Computed values

Calculations on FePd [Pm-3m, cubic] with WC (remark: not the ground state) yield a DOS near E_F (about ±0.2 eV) of 1.441 states/eV per atom, an average band velocity magnitude at E_F of 2.776 10⁵ m/s, an electron spin polarization in an energy window around E_F of -84.46 % and a largest local spin magnetic moment μ_spin of 3.075 μB. In the lab, FePd (CuAuI type, P4/mmm) shows an ordered moment of 2.85 μB (for Fe).
With GGA-PBE, we obtain for Ti2IrPdSi4 [Pm, monoclinic] (uniaxial strain ε = -1.5% along [010]) a DOS near E_F (about ±0.2 eV) of 0.570 states/eV per atom, an elastic strain energy of 1.148 meV atom⁻¹ and a longitudinal stress in uniaxial tension (+) or compression (−) of -1.572 GPa.
With DFT-LDA, we obtain for In3Ga [Cmmm, orthorhombic] (at 2 gigapascals) a DOS near E_F (about ±0.2 eV) of 0.409 states/eV per atom.
With SCAN, we obtain for Nb4SiCN2 [C2/m, monoclinic] a DOS near E_F (about ±0.2 eV) of 0.363 states/eV per atom.
Calculations on CoNi3Al4 [P4/mmm, tetragonal] (under biaxial strain of +1.5% in the (001) plane) with GGA-PBEsol yield a DOS near E_F (about ±0.2 eV) of 0.614 states/eV per atom, an elastic strain energy of 3.000 meV atom⁻¹ and a mean in-plane stress σ_∥ (positive = tensile) of 2.725 GPa.
Calculations on TaAlF5 [Immm, orthorhombic] with PBE+D3(BJ) yield a DOS near E_F (about ±0.2 eV) of 1.036 states/eV per atom.
Calculations on 3R-NbS2 [R3m] with r2SCAN meta-GGA yield a DOS near E_F (about ±0.2 eV) of 0.847 states/eV per atom and an average band velocity magnitude at E_F of 2.441 10⁵ m/s.
With BLYP, we obtain for Fe4STe3 [Pmm2, orthorhombic] (under biaxial strain of +1% in the (100) plane) (remark: doubtful: it relaxed to a cell whose proportions differ from the given one's by over 8%) a DOS near E_F (about ±0.2 eV) of 0.850 states/eV per atom, an electron spin polarization in an energy window around E_F of 16.11 %, a largest local spin magnetic moment μ_spin of 2.672 μB, an elastic strain energy of 9.333 meV atom⁻¹ and a mean in-plane stress σ_∥ (positive = tensile) of 1.023 GPa.